First-principles data

* OsO$_2$Br$_2$ in No. 139: r²SCAN+rVV10 layer strain upon isolation from the bulk 0.0 %, interlayer d-spacing of the bulk 7.53 Å, d$_{min}$ (interlayer, atom to atom) 3.65 Å
* LuBiSe$_3$ in No. 160: r²SCAN+rVV10 layer strain upon isolation from the bulk 0.2 %, interlayer d-spacing of the bulk 9.67 Å, d$_{min}$ (interlayer, atom to atom) 3.75 Å